First-principles data

formula  space group  method  average Bader charge of Sr [e]  average Bader charge of Ni [e]  average Bader charge of Sb [e]  average Bader charge of O [e]
NiSr$_2$SbO$_6$  C2/m, #12  r²SCAN+U  1.63  1.51  3.04  -1.30